First-principles data

Within revTPSS, the point defect Hf$_{\mathrm{Nb}}$ in ilmenite-type LiNbO$_{3}$ (space group R-3) (substituted fraction x = 1/8) is found to have a M$_{tot}$ per cell of 1 μB and a largest single-site spin moment (m$_{max}$) of 0.076 μB. Within GGA-PBEsol, the point defect Zn$_{\mathrm{Ga}}$ in 2H delafossite CuGaO$_{2}$ (with 25% zinc) is found to have a M$_{tot}$ per cell of 1 μB and a largest single-site spin moment (m$_{max}$) of 0.236 μB. Within GGA-PBE, a neutral Si vacancy in SiO2 (space group P6322) (36-atom cell) is found to have a M$_{tot}$ per cell of 3.998 μB. Within HSEsol, the point defect V$_{\mathrm{In}}^{0}$ (site 1 of 5) in In$_{5}$PAs$_{4}$ (space group Cm) (30-site supercell) (remark: doubtful) is found to have a M$_{tot}$ per cell of 0.007 μB and a largest single-site spin moment (m$_{max}$) of 0.007 μB. Within LDA, the point defect N$_{\mathrm{O}}$ (site 5 of 6) in MgZnO$_{2}$ (space group Cm) (with 16.7% nitrogen) is found to have a M$_{tot}$ per cell of 1 μB and a largest single-site spin moment (m$_{max}$) of 0.783 μB. Within r2SCAN+D3(BJ), the point defect N$_{\mathrm{O}}$ in NbOCl$_{3}$ (space group P-42$_{1}$m) (with 12.5% nitrogen) is found to have a M$_{tot}$ per cell of 0.999 μB and a largest single-site spin moment (m$_{max}$) of 0.552 μB. Within r²SCAN, the point defect Hf$_{\mathrm{Ta}}$ in Ta$_{2}$O$_{5}$ (space group Pmmn) (with 12.5% hafnium) (remark: doubtful: the moment doesn't fit the electron count, so bands are partly filled on this k-mesh) is found to have a M$_{tot}$ per cell of 0.866 μB and a largest single-site spin moment (m$_{max}$) of 0.147 μB. Within r²SCAN, In2Si25C27 (space group Imm2) (middle pair) (remark: doubtful: the moment doesn't fit the electron count, so bands are partly filled on this k-mesh) is found to have a M$_{tot}$ per cell of 0.729 μB and a largest single-site spin moment (m$_{max}$) of 0.094 μB. A neutral missing Zn atom (VZn) (next to 1 S and 3 Se) in Zn₃SSeTe (space group P3m1, No. 156) (36 atoms/cell) was studied in GGA-PBEsol (remark: doubtful: the moment doesn't fit the electron count, so bands are partly filled on this k-mesh), where its M$_{tot}$ per cell equals 0.735 μB and its largest single-site spin moment (m$_{max}$) equals 0.064 μB. Within GGA-PBE, Ga substituting for Sn in Sn2PtSe6 (space group P-3m1) (1 in 8) (remark: doubtful) is found to have a M$_{tot}$ per cell of 0.000 μB and a largest single-site spin moment (m$_{max}$) of 0.000 μB. The point defect Ga$_{\mathrm{S}}^{0}$ in In$_{3}$GaSe$_{3}$S (space group P3m1) (32-site supercell) was studied in r²SCAN (remark: doubtful: the moment doesn't fit the electron count, so bands are partly filled on this k-mesh), where its M$_{tot}$ per cell equals 0.778 μB and its largest single-site spin moment (m$_{max}$) equals 0.145 μB. Within GGA-PBEsol, the point defect V$_{\mathrm{In}}^{0}$ in InAlAsP (space group Pmm2) (32-site supercell) (remark: doubtful: the moment doesn't fit the electron count, so bands are partly filled on this k-mesh) is found to have a M$_{tot}$ per cell of 0.719 μB and a largest single-site spin moment (m$_{max}$) of 0.082 μB. The point defect Ni$_{\mathrm{B}}$ in K$_{3}$B$_{2}$Ta$_{3}$O$_{12}$ (space group P-62m) (substituted fraction x = 1/4) was studied in GGA-PBEsol, where its M$_{tot}$ per cell equals 3 μB and its largest single-site spin moment (m$_{max}$) equals 1.578 μB. Within PBE0, the point defect Cd$_{\mathrm{Cu}}$ in wurtzite CuI (space group P6$_{3}$mc) (substituted fraction x = 1/18) (remark: doubtful) is found to have a M$_{tot}$ per cell of 1 μB. Within GGA-PBEsol, the point defect Zn$_{\mathrm{Li}}$ in LiMgVO$_{4}$ (space group Cmcm) (substituted fraction x = 1/4) is found to have a M$_{tot}$ per cell of 0.996 μB and a largest single-site spin moment (m$_{max}$) of 0.569 μB. V substituting for Ti in pre-perovskite PbTiO3 (space group I4/m) (12.5% V) was studied in r²SCAN, where its M$_{tot}$ per cell equals 1 μB and its largest single-site spin moment (m$_{max}$) equals 0.960 μB. The point defect As$_{\mathrm{O}}$ (next to 3 Cd and 1 Zn) in CdZn$_{2}$O$_{3}$ (space group P6$_{3}$mc) (substituted fraction x = 1/18) was studied in r²SCAN (remark: doubtful: the moment doesn't fit the electron count, so bands are partly filled on this k-mesh), where its M$_{tot}$ per cell equals 1.124 μB and its largest single-site spin moment (m$_{max}$) equals 0.367 μB. Within optB88-vdW, the point defect N$_{\mathrm{C}}$ (site 4 of 5) in SiC (space group P3m1) (with 5% nitrogen) (remark: doubtful) is found to have a M$_{tot}$ per cell of 0.099 μB and a largest single-site spin moment (m$_{max}$) of 0.009 μB. Within GGA-PBE, the point defect V$_{\mathrm{Zn}}^{0}$ (site 3 of 5) in MgZn$_{5}$O$_{6}$ (space group P3m1) (36-site supercell) (remark: doubtful: the moment doesn't fit the electron count, so bands are partly filled on this k-mesh) is found to have a M$_{tot}$ per cell of 1.752 μB and a largest single-site spin moment (m$_{max}$) of 0.321 μB. Within GGA-PBE, the point defect N$_{\mathrm{Ge}}$ in hexagonal-diamond Ge (25% N doping, -2% biaxial strain in the (0001) plane) (remark: doubtful) is found to have a M$_{tot}$ per cell of 0.084 μB and a largest single-site spin moment (m$_{max}$) of 0.015 μB. A neutral H interstitial in Y2TaNbO8 (space group C2) (24-atom cell) was studied in SCAN, where its M$_{tot}$ per cell equals 1 μB and its largest single-site spin moment (m$_{max}$) equals 0.808 μB. Neutral antisite vanadium on the Ga sublattice in GaVC₂ (space group R3m, No. 160) (28 atoms/cell) was studied in LDA, where its M$_{tot}$ per cell equals 0.000 μB and its largest single-site spin moment (m$_{max}$) equals 0.000 μB. Within RPBE, the point defect N$_{\mathrm{O}}$ (site 2 of 2) in GeSiO$_{4}$ (space group C222$_{1}$) (substituted fraction x = 1/16) is found to have a M$_{tot}$ per cell of 1 μB and a largest single-site spin moment (m$_{max}$) of 0.298 μB. Within GGA-PBE, a neutral Na-on-Li antisite in Na4Li2MnCl8 (space group I4/mmm) (30-atom cell) is found to have a M$_{tot}$ per cell of 10 μB and a largest single-site spin moment (m$_{max}$) of 4.382 μB. Within GGA-PBEsol, a neutral Zr vacancy (site 1 of 2) in HfZr3O8 (space group P-4m2) (48-atom cell) is found to have a M$_{tot}$ per cell of 4.001 μB and a largest single-site spin moment (m$_{max}$) of 0.537 μB. Bi substituting for Ti in TiSi2O6 (space group C222) (1 in 4) was studied in GGA-PBEsol, where its M$_{tot}$ per cell equals 1 μB and its largest single-site spin moment (m$_{max}$) equals 0.191 μB. Within GGA-PBE, the point defect V$_{\mathrm{Al}}^{0}$ in GaAlN$_{2}$ (space group P3m1) (36-site supercell) is found to have a M$_{tot}$ per cell of 3 μB and a largest single-site spin moment (m$_{max}$) of 0.450 μB. The point defect Cd$_{\mathrm{Li}}$ in antifluorite Li$_{2}$S (substituted fraction x = 1/32) was studied in GGA-PBEsol, where its M$_{tot}$ per cell equals 1 μB and its largest single-site spin moment (m$_{max}$) equals 0.156 μB. The point defect V$_{\mathrm{Pb}}^{0}$ in a sheet of PbSiCTe (36-site supercell) was studied in HSE (remark: doubtful: the k-mesh, or the interpolation on it, may be too coarse), where its M$_{tot}$ per cell equals 2 μB and its largest single-site spin moment (m$_{max}$) equals 0.297 μB. The point defect P$_{\mathrm{O}}$ (3-fold site) in MgTiO$_{3}$ (space group C2/m) (substituted fraction x = 1/18) was studied in GGA-PBEsol, where its M$_{tot}$ per cell equals 1 μB and its largest single-site spin moment (m$_{max}$) equals 0.327 μB. A neutral Si vacancy (site 1 of 2) in GeSi2N4 (space group Cc) (28-atom cell) was studied in GGA-PBE, where its M$_{tot}$ per cell equals 4 μB and its largest single-site spin moment (m$_{max}$) equals 0.467 μB. Within r²SCAN, the point defect Al$_{\mathrm{As}}^{0}$ (next to 1 Al and 3 Ga) in Ga$_{2}$AlAs$_{3}$ (space group P2$_{1}$) (24-site supercell) (remark: doubtful: the moment doesn't fit the electron count, so bands are partly filled on this k-mesh) is found to have a M$_{tot}$ per cell of 1.109 μB and a largest single-site spin moment (m$_{max}$) of 0.092 μB.